DFT results

compound & space group & method & remark & formation energy [eV/atom] \\
\hline
aluminum tin nitride (Al$_2$SnN) & P6$_3$/mmc & PET-MAD-S 1.6 (machine-learned potential) & doubtful: it relaxed to a cell whose proportions differ from the given one's by over 8% & -0.2 \\
Zr-Ag-In compound Zr$_4$AgIn$_3$ & P4/mmm & optPBE-vdW & - & -0.2 \\
Zr-Au-Zn compound Zr$_6$AuZn & Pm$\bar{3}$ & r2SCAN meta-GGA & - & -0.3 \\
magnesium titanium nitride (MgTiN$_2$) & R$\bar{3}$m & HSE06 hybrid DFT & - & -1.5 \\